Calculated properties

formula & symmetry & case & functional & remark & result \\
\hline
hexagonal Hg$_{2}$Pr & P6/mmm, No. 191 & shear strain of +3.6% between the [1$\bar{1}$00] and [0001] directions & DFT (PBE) & not the ground state & mean distance to the closest neighbouring atom 3.099 angstrom; shortest Pr–neighbor distance in the first coordination shell 3.363 angstrom; longest center-to-vertex distance in the Pr coordination polyhedron 3.468 angstrom \\
trigonal Cr$_{2}$MoN$_{4}$W & P3m1, No. 156 & -3% biaxial (0001) strain at constant perpendicular cell length & DFT (PBE) & - & mean distance to the closest neighbouring atom 2.052 angstrom; shortest W–neighbor distance in the first coordination shell 2.096 angstrom; longest center-to-vertex distance in the W coordination polyhedron 2.098 angstrom \\
rhombohedral Hf$_{4}$N$_{5}$Nb & R$\bar{3}$m, No. 166 & keeping the Ti$_{4}$NbN$_{5}$ lattice & DFT (PBEsol) & - & mean distance to the closest neighbouring atom 2.117 angstrom; average Hf-site bond length (6 nearest neighbors) 2.124 angstrom \\
hexagonal Li$_{8}$O$_{6}$Si & P6$_{3}$cm, No. 185 & shear strain of +3% between the [11$\bar{2}$0] and [1$\bar{1}$00] directions & DFT (PBEsol) & - & mean distance to the closest neighbouring atom 1.833 angstrom; shortest O–neighbor distance in the first coordination shell 1.642 angstrom; longest center-to-vertex distance in the O coordination polyhedron 2.035 angstrom \\
cubic AlSb & Fm$\bar{3}$m, No. 225 & keeping the InSb lattice & DFT (PBE) & - & mean distance to the closest neighbouring atom 3.063 angstrom; average Al-site bond length (6 nearest neighbors) 3.063 angstrom \\
Zn2SSe & P3m1 & -4.5% biaxial strain in the (0001) plane, other dimensions held & DFT (PBE) & - & mean distance to the closest neighbouring atom 2.325 angstrom; shortest Zn–neighbor distance in the first coordination shell 2.301 angstrom; longest center-to-vertex distance in the Zn coordination polyhedron 2.426 angstrom \\
monoclinic Ga$_{2}$In$_{3}$N$_{6}$Sc & Cm, No. 8 & keeping the ScIn$_{3}$Al$_{2}$N$_{6}$ lattice & DFT (PBEsol) & - & mean distance to the closest neighbouring atom 2.003 angstrom; average Ga-site bond length (4 nearest neighbors) 1.974 angstrom \\
triclinic Al$_{2}$InSb$_{3}$ & P1, No. 1 & under uniaxial strain of +4.5% in the [001] direction, other dimensions fixed & DFT (r2SCAN) & - & mean distance to the closest neighbouring atom 2.730 angstrom; shortest Sb–neighbor distance in the first coordination shell 2.667 angstrom; longest center-to-vertex distance in the Sb coordination polyhedron 2.892 angstrom \\
monoclinic GeNi$_{2}$PdSi$_{4}$ & Pm, No. 6 & keeping the PtPdNi$_{2}$Si$_{4}$ lattice & DFT (PBE) & - & mean distance to the closest neighbouring atom 2.363 angstrom; average Ge-site bond length (10 nearest neighbors) 2.637 angstrom \\
Br$_{4}$CoNi & - & atomically thin sheet, isotropic in-plane strain of +1.5% & DFT (PBE) & - & mean distance to the closest neighbouring atom 2.578 angstrom; out-of-plane distance between the outermost atoms 2.792 angstrom; shortest Co–neighbor distance in the first coordination shell 2.600 angstrom; longest center-to-vertex distance in the Co coordination polyhedron 2.612 angstrom \\
rhombohedral Cs$_{2}$O$_{3}$SSc$_{2}$ & R$\bar{3}$m, No. 166 & keeping the Cs$_{2}$Al$_{2}$SO$_{3}$ lattice & DFT (PBE) & - & mean distance to the closest neighbouring atom 2.265 angstrom; average Sc-site bond length (3 nearest neighbors) 1.794 angstrom \\
orthorhombic Cl$_{2}$O$_{2}$W & Pmc2$_{1}$, No. 26 & under uniaxial strain of -3% in the [100] direction, other dimensions fixed & rev-vdW-DF2 & - & mean distance to the closest neighbouring atom 1.994 angstrom; shortest W–neighbor distance in the first coordination shell 1.784 angstrom; longest center-to-vertex distance in the W coordination polyhedron 1.797 angstrom \\
tetragonal FeMg$_{3}$Te$_{4}$ & P$\bar{4}$m2, No. 115 & +3.6% biaxial (110) strain at constant perpendicular cell length & DFT-LDA & - & mean distance to the closest neighbouring atom 2.734 angstrom; shortest Te–neighbor distance in the first coordination shell 2.597 angstrom; longest center-to-vertex distance in the Te coordination polyhedron 2.837 angstrom \\
orthorhombic Si$_{8}$Ti$_{3}$W$_{3}$Zr$_{2}$ & Pmm2, No. 25 & under uniaxial strain of +1.5% in the [001] direction, other dimensions fixed & DFT (PBE) & - & mean distance to the closest neighbouring atom 2.629 angstrom; shortest Si–neighbor distance in the first coordination shell 2.598 angstrom; longest center-to-vertex distance in the Si coordination polyhedron 3.135 angstrom \\
trigonal Se & P3$_{2}$21, No. 154 & +2.4% biaxial (0001) strain at constant perpendicular cell length & PBE+D3(BJ) & - & mean distance to the closest neighbouring atom 2.436 angstrom; shortest Se–neighbor distance in the first coordination shell 2.436 angstrom; longest center-to-vertex distance in the Se coordination polyhedron 2.436 angstrom \\
α-ClCs & - & +1% biaxial (111) strain at constant perpendicular cell length & DFT (PBEsol) & - & mean distance to the closest neighbouring atom 3.519 angstrom; shortest Cl–neighbor distance in the first coordination shell 3.519 angstrom; longest center-to-vertex distance in the Cl coordination polyhedron 3.550 angstrom \\
cubic Te & Pm$\bar{3}$m, No. 221 & -3.6% biaxial (001) strain at constant perpendicular cell length & DFT (PBE) & - & mean distance to the closest neighbouring atom 3.084 angstrom; shortest Te–neighbor distance in the first coordination shell 3.084 angstrom; longest center-to-vertex distance in the Te coordination polyhedron 3.199 angstrom \\
cubic Au$_{3}$La & Fm$\bar{3}$m, No. 225 & keeping the Mg$_{3}$La lattice & DFT (PBE) & - & mean distance to the closest neighbouring atom 3.249 angstrom; average Au-site bond length (8 nearest neighbors) 3.249 angstrom \\
monoclinic Ge$_{4}$NiPtRu$_{2}$ & Pm, No. 6 & under uniaxial strain of +2% in the [100] direction, other dimensions fixed & DFT (PBEsol) & - & mean distance to the closest neighbouring atom 2.445 angstrom; shortest Pt–neighbor distance in the first coordination shell 2.484 angstrom; longest center-to-vertex distance in the Pt coordination polyhedron 3.206 angstrom \\
S$_{4}$SnTi & - & atomically thin sheet, isotropic in-plane strain of +1% & DFT (PBE) & - & mean distance to the closest neighbouring atom 2.492 angstrom; out-of-plane distance between the outermost atoms 2.874 angstrom; shortest Sn–neighbor distance in the first coordination shell 2.558 angstrom; longest center-to-vertex distance in the Sn coordination polyhedron 2.637 angstrom \\
trigonal Al$_{2}$C$_{4}$Mo$_{3}$Ti$_{3}$ & P3m1, No. 156 & +2% biaxial (10$\bar{1}$0) strain at constant perpendicular cell length & DFT (PBE) & - & mean distance to the closest neighbouring atom 2.238 angstrom; shortest Mo–neighbor distance in the first coordination shell 2.107 angstrom; longest center-to-vertex distance in the Mo coordination polyhedron 2.249 angstrom \\
monoclinic GaNbSe$_{4}$ & P2/m, No. 10 & keeping the GaNbS$_{4}$ lattice & PBE+D3(BJ) & - & mean distance to the closest neighbouring atom 2.518 angstrom; average Se-site bond length (3 nearest neighbors) 2.548 angstrom \\
rhombohedral C$_{2}$SiTi & R3m, No. 160 & keeping the HfSiC$_{2}$ lattice & DFT (PBE) & - & mean distance to the closest neighbouring atom 2.016 angstrom; average Ti-site bond length (4 nearest neighbors) 2.101 angstrom \\
trigonal CoCuNb$_{2}$Sn$_{2}$ & P3m1, No. 156 & under uniaxial strain of +4.5% in the [1$\bar{1}$00] direction, other dimensions fixed & DFT (PBEsol) & - & mean distance to the closest neighbouring atom 2.630 angstrom; shortest Cu–neighbor distance in the first coordination shell 2.568 angstrom; longest center-to-vertex distance in the Cu coordination polyhedron 2.920 angstrom \\